Within r²SCAN with semicore states, an O atom (bonded to 2 In and 1 Ga at 1.85 to 2.20 Å) in InGaZnO4 (amorphous, quench rate = 3 K/ps) (non-defective cell, melt-quench realization 4) (remark: such values missed their lab check; a learned potential made the glass) is found to have a ¹⁷O quadrupolar coupling constant C_Q of 5.29 MHz.